DFT results

CsCu2Sb (Fd-3m) by HSEsol -> magnetic moment 0.0 μB per atom